TaW2ReSe8 in Pmm2 by PBE+D3(BJ) (remark: doubtful) => maximum local spin moment 0.210 μ_B
Ti3VO8 in P-4m2, [001] axis strained uniaxially by -3% by DFT (LDA) => maximum local spin moment 0.978 μ_B